{"compound": "Al3GaN4", "space_group": "P-43m", "method": "PBE", "remark": "doubtful: it includes the strain energy of another functional's geometry", "energy of mixing from GaN and AlN in the F-43m structure [meV/atom]": 1.146}